Calculations on the (11-20) surface of rhombohedral ScZnInO4 in R3m (8.6 Å thin film) with DFT (PBE) yield an E_vac − E_CBM of 3.61 eV.

With PBE+D3(BJ), we obtain for an atomically thin sheet of δ-GaSe (number of layers: 3) an E_vac − E_CBM of 4.05 eV. In the lab, GaSe (phase not stated) shows an electron affinity of 3.35 eV.

With WC, we obtain for the (010) surface of orthorhombic CaZn3O4 in Amm2 (11.8 Å thin film) an E_vac − E_CBM of 3.85 eV.

With PBE0@PBE, we obtain for the (110) surface of orthorhombic tridymite (SiO2) in C222_1 (13.1 Å thin film) an E_vac − E_CBM of 3.94 eV. As measured, SiO2 (phase not stated) has an electron affinity of 0.9 eV.

Calculations on the (001) surface of pyrite-type PtP2 in Pa-3 (11.4 Å film) with HSE06@PBE (remark: doubtful: the step to a band edge, which was taken from another method's bands, may not hold here) yield an E_vac − E_CBM of 5.24 eV.

With r²SCAN+D3(BJ), we obtain for an atomically thin sheet of monoclinic WMoSe4 in C2/m (number of layers: 2) an E_vac − E_CBM of 3.88 eV.

Calculations on an atomically thin sheet of monoclinic BiSbS3 in Cm (thickness 1 layer) with HSE06@PBE yield an E_vac − E_CBM of 4.74 eV.

Calculations on the (100) surface of tetragonal Pb5S4Se in I4/mmm (8.3 Å thin film) with DFT-LDA yield an E_vac − E_CBM of 3.73 eV.

Calculations on an atomically thin sheet of WMoS3Se with r2SCAN meta-GGA (remark: doubtful) yield an E_vac − E_CBM of 4.27 eV.

With HSE06@PBE, we obtain for the (100) surface of ferroelectric orthorhombic HfO2 (5.2 Å thin film) an E_vac − E_CBM of 2.73 eV. Measurements on HfO2 (phase not stated) find an electron affinity of 2.7 eV.

Calculations on the (11-20) surface of MgZnO2 in P3m1 (4.9 Å film) with revPBE yield an E_vac − E_CBM of 3.25 eV.

Calculations on the (001) surface of orthorhombic SnF2 (16.5 Å thin film) with DFT (PBEsol) (remark: doubtful: the cells may differ in a second way, such as a distortion that only some of them made, so their differences needn't come from the stated change) yield an E_vac − E_CBM of 2.34 eV.

Calculations on the (110) surface of rutile SnO2 in P4_2/mnm (6.8 Å thin film) with DFT (PBEsol) yield an E_vac − E_CBM of 6.57 eV. In the lab, SnO2 (P42/mnm) shows an electron affinity of 4.8 eV.

Calculations on the (11-20) surface of Ga2AlAsSb2 in P3m1 (4.2 Å film) with r2SCAN meta-GGA yield an E_vac − E_CBM of 3.66 eV.

Calculations on Zn_Hg (site 2 of 2) in a sheet of Hg6Si2O7 (doped with 16.7% zinc) with DFT (PBEsol) yield an E_vac − E_CBM of 3.64 eV.

Calculations on an atomically thin sheet of rhombohedral Sb2SeTe2 in R3m (number of layers: 3) with LAK (remark: doubtful) yield an E_vac − E_CBM of 3.81 eV.